Simulation summary

[r²SCAN] amorphous InGaZnO_x (In/Ga/Zn molar ratio 2/3/1), In atom (bonded to 6 O at 2.05 to 2.37 Å), pristine structure from quench run 6 (remark: such values missed their lab check, which had only other elements; a learned potential made the glass): ¹¹⁵In NQCC (C_Q) = -296 MHz, asymmetry parameter η of the electric field gradient tensor = 0.71